Simulation summary

r²SCAN predicts that a H interstitial defect in NiSi2 (nickel disilicide) in #225 (alternative low-energy site, H coordinated by 1 Ni, 1.57 Å from the nearest ideal Ni position) (remark: not checked against measurements) has a relative energy (above r2SCAN's most stable site, which has H next to 8 Si and 6 Ni; without zero-point energy) of 0.19 eV.